We ran HISS on an O vacancy with added H near the interface of amorphous HfO2 on amorphous In2O3 (1.3 Å into the amorphous In2O3 from interface 1) (remark: one site in one model; shallow levels aren't counted; the passivant doesn't stay bonded at the defect; its depth differs with its charge) and found that its stable charge state q for any EF in the a-In2O3 gap is 3 e.